Calculated properties

Crystal  Space group  System  Functional  Formation enthalpy [eV atom⁻¹]
Os4PbSb12  Im-3  -  r2SCAN meta-GGA  0.0
tetragonal Zr₂Fe  I4/mcm  no spin  r2SCAN meta-GGA  0.1
monoclinic In₂Mo₅O₁₀  C2/m  no spin  r2SCAN meta-GGA  -1.8
trigonal SrLa₂W₂ReN₉  P3c1  -  r2SCAN meta-GGA  -1.0
Ba2TaNbC2N2  Pmma  -  r2SCAN meta-GGA  -0.9
orthorhombic PtSnTe  Pbca  -  r2SCAN+rVV10  -0.6
monoclinic Ga₉Sb₂IO₂₀F₄  C2/m  -  optB86b-vdW  -1.8
rhombohedral Y₂Mo₃O₁₂ (yttrium molybdate)  R3̄c  -  r2SCAN meta-GGA  -2.7